According to r2SCAN+rVV10, LaIrSb2 (Cmmm) has a volume of 25.2 Å³/atom.